DFT results

| Crystal | System | Theory | Remark | Result |
|---|---|---|---|---|
| bare Cu(100) | ordered monolayer of the carboxylic acid C9H18O2 (R-COOH → RCOO* + ½ H2, R = octyl) | optB88-vdW on rev-vdW-DF2 geometries | not checked against measurements; a small difference, which magnifies errors | reaction energy per additional molecule as coverage goes from 3.94 to 4.51 nm⁻² (negative if favourable) -2.0 eV; reaction energy per additional molecule as coverage goes from 4.51 to 5.26 nm⁻² (negative if favourable) -2.0 eV |
| a-HfO2 with an OH site density of 6.7 sites/nm² | inhibitor layer of pyridine (bound by pyridine → pyridine*), cell footprint 1.19 nm² | optB88-vdW//r2SCAN+rVV10 | r2SCAN+rVV10 missed its lab check on layers' densities and losses; one patch of a glass that a learned potential made; this layer may not form | ΔE per molecule added, θ = 0 → 0.8 nm⁻² -1.40 eV |
| amorphous SiO2 with 4.1 OH per nm² | inhibitor layer of hexafluoroacetylacetone (enol) (bound by Hhfac + OH* → C5HO2F6* + H2O), 1.45 nm² cell | ωB97M-V//r2SCAN+rVV10 | r2SCAN+rVV10 missed its lab check on layers' densities and losses; one patch of a glass that a learned potential made; the slab has a lower form; this layer may not form | ΔE per molecule added, θ = 0 → 0.7 nm⁻² -0.12 eV; ΔE per molecule added, θ = 0.7 → 1.4 nm⁻² 0.17 eV; ΔE per molecule added, θ = 1.4 → 2.1 nm⁻² 0.04 eV |
| hydroxylated α-Al2O3(0001) surface with 15.3 bridging OH groups per nm² | ordered monolayer of the aminosilane C10H17NSi (O-H* + R-SiMe2(NMe2) → O-SiMe2R* + HNMe2, R = phenyl) | rev-vdW-DF2 | not checked against measurements; a small difference, which magnifies errors; at one density or more, includes a rearrangement of the surface | reaction energy per additional molecule as coverage goes from 2.56 to 3.41 nm⁻² (negative if favourable) 4.1 eV |
| clean Mo(110) | ordered monolayer of the alcohol C12H26O (R-OH → RO* + ½ H2, R = dodecyl) | rev-vdW-DF2 | not checked against measurements; a small difference, which magnifies errors | reaction energy per additional molecule as coverage goes from 3.58 to 4.09 nm⁻² (negative if favourable) -2.4 eV; reaction energy per additional molecule as coverage goes from 4.09 to 4.77 nm⁻² (negative if favourable) -2.1 eV |
| clean W(110) | ordered monolayer of the phosphonic acid C12H27O3P (R-PO(OH)2 → RPO3* + H2, R = dodecyl) | optB88-vdW on rev-vdW-DF2 geometries | not checked against measurements; a small difference, which magnifies errors | reaction energy per additional molecule as coverage goes from 3.54 to 4.04 nm⁻² (negative if favourable) -5.3 eV; reaction energy per additional molecule as coverage goes from 4.04 to 4.72 nm⁻² (negative if favourable) -5.2 eV |